Formula; System; Method; Remark; log10(r/s⁻¹) for barrier crossing per vacant site from the gas at 1 Torr and 25 °C; log10(r/s⁻¹) for barrier crossing per vacant site from the gas at 1 Torr and 250 °C; log10(r/s⁻¹) for barrier crossing per vacant site from the gas at 1 Torr and 600 °C; log10 of the rate constant in s⁻¹ for passage from the adsorbed state through the TS at 25 °C; log10 of the rate constant in s⁻¹ for passage from the adsorbed state through the TS at 250 °C
Si(110), with one H on each top Si atom; etch step (*Si)(*SiH)2SiBr + HF(g) → (*Si)(*SiH)SiBrF + *SiH2 (HF breaking the Si-Si chain bond), 1.25 nm² cell; transition-state theory on HSE06-D3(BJ)//r²SCAN+rVV10 with a ωB97M-V cluster correction; r2SCAN+rVV10 missed its lab check on barriers; -33.6; -17.9; -9.5; -27.6; -10.7